DFT-r2SCAN run on monoclinic Y4NiRu3Ga [Cm] finished: mean distance from Ni to its 2 nearest neighbours = 2.423 Å, mean distance from Ru to its 2 nearest neighbours = 2.517 Å